First-principles data

At the LDA level, a sheet of ScSb3Se2Te4 (remark: doubtful: it includes the strain energy of another functional's geometry) shows a ΔEf of -0.43 eV atom⁻¹.
According to PBEsol, Li12Au4SO11 in Amm2 has a ΔEf of -1.35 eV atom⁻¹.
According to PBE, GaAl2NSb2 in P3m1 has a ΔEf of 0.09 eV atom⁻¹.
At the LDA level, TiNbCu4Al2 in Pmm2 (remark: doubtful: it includes the strain energy of another functional's geometry) shows a ΔEf of -0.14 eV atom⁻¹.
According to PBE, CdZnSSe in P3m1 has a ΔEf of -0.65 eV atom⁻¹.
According to PBE, ordered Hf0.5Zr0.5N in P4/mmm (remark: doubtful: it includes the strain energy of another functional's geometry) has a ΔEf of -1.71 eV atom⁻¹.
At the LDA level, SnMoSe3Te in P3m1 (remark: doubtful: it includes the strain energy of another functional's geometry) shows a ΔEf of -0.28 eV atom⁻¹.
At the PBE+U level, NaVSi2O6 pyroxene shows a ΔEf of -2.95 eV atom⁻¹.